DFT results

fluorinated wurtzite ZnO(10-10) with 11.9 F per nm², surface Zn atom (bonded to 2 F and O, and to C of the adsorbate; 1.2 Å below the adsorbate-free surface's top heavy atom) beside reacted AlMe2Cl (split into C2H6Al (on F, O and Zn) and Cl (on Zn)), 0.75 nm⁻² coverage by HSE06 ΔSCF on r²SCAN+rVV10 geometries (remark: its lab check passed, but had no case like this; the surface is metastable, as it has a lower form; its calibration, in a metal, may not carry over; other products may be lower) -> binding energy Eb of the zinc 2p3/2 level with respect to the vacuum level of the surface without adsorbates (calibrated to one measured line) 1028.48 eV